{"formula": "hydroxylated monoclinic ZrO2(-111) surface (4.5 bridging OH/nm²)", "case": "surface Zr atom (bonded to 6 O, and to Cl of the adsorbate; 1.5 Å below the adsorbate-free surface's top heavy atom; one of 2 alike) beside reacted PCl3 (split into ClP (on O) and 2 × Cl (on Zr)), surface concentration Γ = 0.75 nm⁻²", "xc": "r²SCAN+rVV10", "remark": "other products may be lower", "shortest bond length Zr-O [Å]": 2.06, "longest bond length Zr-O [Å]": 2.37, "bond length Zr-Cl (to the adsorbate) [Å]": 2.62}